Computed values

Calculations on Se2 Te1 Zn3 in Cc with r2SCAN+rVV10 yield a Wulff area fraction of the main facet family of 32 % and a Wadell sphericity of the Wulff polyhedron of 0.904.
With HSE06, we obtain for Cs3 Cu1 S2 in R-3c a calculated band gap of 3.04 eV.
With r2SCAN, we obtain for CaAl2Si2-type BaCd$_2$As$_2$ in P-3m1 a mean atomic volume of 27.7 A^3/atom.
With r2SCAN, we obtain for Al9 Ir2 La1 (111) in I4$_1$/amd a surface energy per unit area of 1.24 J/m2.
Calculations on Mg2CdZn2S5 in P1 with r2SCAN yield a calculated density of 3.44 g/cm³, a decomposition energy (negative if stable) of 17 meV/atom and a cohesive energy E$_c$ of 3.42 eV atom⁻¹.
Calculations on O6 V1 Y3 in Cmc2$_1$ with r2SCAN+U yield a η$_{OER}$ of 2.71 V, a reaction Gibbs energy ΔG of the OH-to-O step of -0.37 eV, a ΔG_OH* of -2.03 eV and an abs(ΔG_O* − ΔG_OH* − 1.6 eV) of 1.97 eV.
Calculations on ilmenite-type zinc metatitanate (0001) with band alignment (HSE06, as a correction to r2SCAN+rVV10) yield a height of the HSE06 conduction band edge above the water reduction level at pH 7 of 1.48 eV, a depth of the valence band edge below the water oxidation level at pH 7 with the HSE06 hybrid functional of 2.07 eV and a minimum HSE06 band-edge margin of the lowest-energy surface for straddling the water redox potentials at neutral pH of 1.48 eV.
Calculations on Ti4As2O11 in C2/c with r2SCAN yield a mean atomic volume of 12.3 A^3/atom.
With r2SCAN, we obtain for PbNd4Te3 in Cmmm (remark: 4f moments left out) a magnetic moment per atom of 0.00 μB/atom.
Calculations on Ag1 As1 S1 (010) in Pnma with r2SCAN+rVV10 yield a workfunction of 5.17 eV.
Calculations on Ho2 O2 Se1 in P-3m1 with r2SCAN+rVV10 yield a formation energy from the elements of -3.53 eV atom⁻¹.
Calculations on AlB2-type yttrium diboride (21-31) with r2SCAN yield a surface energy per unit area of 1.98 J/m2.